compound  space group  theory  result  lab value
KTcO(PO4)  C2/c  DFT-r2SCAN  largest site-resolved magnetic moment 1.61 μB; Js 0.35 T  -
MnRhSi  P-62m, #189  DFT-r2SCAN  largest site-resolved magnetic moment 3.77 μB; Js 1.12 T; magnitude of the spin polarisation P at the Fermi energy 21 %; energy by which FM order is favored over the best competing order 110 meV per magnetic atom  -
rock-salt europium monotelluride  -  r2SCAN+D3  largest site-resolved magnetic moment 6.89 μB; Js 1.18 T; magnitude of the spin polarisation P at the Fermi energy 100 %; energy by which FM order is favored over the best competing order 10 meV per magnetic atom  ordered moment 6.94 μB (NaCl type, for Eu, extrapolated to 0 K)
CuMnSeBr  P4/nmm  DFT-PBE  largest site-resolved magnetic moment 3.55 μB; Js 0.00 T; energy by which FM order is favored over the best competing order -454.5 meV per magnetic atom  -